Simulation summary

PBE predicts that La$_2$Cu$_2$SeS$_3$ (P2$_1$, No. 4) (treated as non-magnetic) has a formation energy per atom of -1.45 eV/atom. r2SCAN gives lutetium molybdate (C2/c, No. 15) a formation energy per atom of -2.70 eV/atom. r2SCAN gives the lithium calcium chromium oxide Li$_2$CaCr$_2$O$_8$ (P$\bar{3}$, No. 147) a formation energy per atom of -2.30 eV/atom. PBE gives MgHfCo4 (F-43m) a formation energy per atom of -0.23 eV/atom. r²SCAN+D4 gives Zr$_3$Te$_4$I$_4$ (P3m1, No. 156) a formation energy per atom of -0.97 eV/atom. HSE06 predicts that NaAg2PS4 (I-42m) has a formation energy per atom of -0.53 eV/atom. r2SCAN gives the iron cobalt palladium nitride Fe$_2$CoPdN (Pmma, No. 51) a formation energy per atom of -0.13 eV/atom. PBE0 gives rubidium hexafluorobismuthate (R$\bar{3}$, No. 148) a formation energy per atom of -2.27 eV/atom. r²SCAN+rVV10 gives the cesium iron tungsten oxide CsFeWO$_5$ (P3$_1$, No. 144) a formation energy per atom of -2.10 eV/atom. r2SCAN predicts that ClFeMoO₄ (P4/nmm) has a formation energy per atom of -1.80 eV/atom. r²SCAN+rVV10 predicts that the strontium lanthanum tungsten oxide Sr$_3$La$_2$W$_2$O$_{12}$ (R$\bar{3}$, No. 148) has a formation energy per atom of -3.14 eV/atom. r²SCAN+rVV10 gives the lithium iron selenide LiFeSe$_2$ (R3m, No. 160) a formation energy per atom of -0.65 eV/atom. r2SCAN predicts that the Sr-Au-Cd compound SrAu$_2$Cd$_2$ (I4/mmm, No. 139) has a formation energy per atom of -0.56 eV/atom. r²SCAN+U gives the lithium manganese indium oxide LiMn$_2$InO$_4$ (Cmmm, No. 65) a formation energy per atom of -1.98 eV/atom. r²SCAN+rVV10 gives Pt$_2$Te$_3$Se (P$\bar{3}$m1, No. 164) a formation energy per atom of -0.41 eV/atom. HSEsol gives BeGaBS$_4$ (I$\bar{4}$, No. 82) a formation energy per atom of -0.82 eV/atom.